DFT results

| formula | space group | functional | result |
|---|---|---|---|
| Mg₂Au₂Zn | P4/mbm | r²SCAN | theoretical band gap with spin-orbit coupling 0.00 eV |
| LaScMg₂ | P4/mmm | r²SCAN | volume 27.3 Å³/atom |
| MgAuO2 | P-1 | r²SCAN | shear modulus 50.3 GPa; Young's modulus 134 GPa; Poisson ratio 0.33; density 8.44 g/cm³; hydrostatic bulk modulus 128 GPa; universal anisotropy index 2.3 |
| MnSe2O5 | C2/c | r²SCAN+U | elastic constant (C44) 18.6 GPa; elastic constant (C55) 11.6 GPa; elastic constant (C66) 38.6 GPa; elastic constant (C15) -0.3 GPa; elastic constant (C25) -1.9 GPa; elastic constant (C35) 0.2 GPa |
| YCoSn₃ | Cmmm | r²SCAN | field gradient Vzz (Y) 1.96 ×10²¹ V/m²; field gradient's asymmetry (Y) 0.53; field gradient Vzz (Co) -2.33 ×10²¹ V/m²; field gradient's asymmetry (Co) 0.01; quadrupole coupling size (Co) 23.7 MHz; highest NQR line (Co) 5.08 MHz |
| Y₂PtAu₃Al₄ | P4̄m2 | r²SCAN | electrons per atom (filled shells, Al 3p) 2.4; band centre from the Fermi level (filled shells, Al 3p) -3.44 eV |
| Ca8P5 | Amm2 | r²SCAN+rVV10 | states at the Fermi level per eV per atom of its element (Ca 3d) 0.30; states at the Fermi level per eV per atom of its element (P 3p) 0.084 |
| MnTh₂Se₅ | C2/c | r²SCAN+rVV10 | mean electron effective mass 2.70 m_e |